First-principles data

Within r²SCAN, Sr6MgZn2 in Immm is found to have a magnetisation of 0.009 T and a spin polarisation at Fermi level of 5 %.